DFT results

Sc3Pd2Zn (No. 123) | DFT-r2SCAN | ħω_p (intraband, unscreened): 4.90 eV | minimum principal-axis bare plasma energy ħω_p,min: 3.41 eV | lowest plasmon excitation energy: 12.17 eV | quasi-static Q_LSPR (−ε_1/ε_2) at 633 nm: 0.67 | solar absorptance at zero transmittance: 40 % | visible transmittance T_vis at a film thickness of 10 nm: 51 %